First-principles data

| formula | case | method | remark | ²H C_Q [MHz] | quadrupole asymmetry parameter η |
|---|---|---|---|---|---|
| a-InGaZnO4 model prepared by cooling at 270 K/ps | H atom (neighbours Ga at 1.55 Å (which has 3 O); nearest O at 2.71 and 2.74 Å) at interstitial H (charge -1; as H on metal; nearest metals Ga at 1.6 Å, Zn at 3.0 Å, In at 3.0 Å, Zn at 3.1 Å and Ga at 3.2 Å) | LAK on r2SCAN geometries | such values missed their lab check, which had only other elements; a learned potential made the glass; usually not the lowest form at this charge; includes a lasting rearrangement of the glass | 0.083 | 0.03 |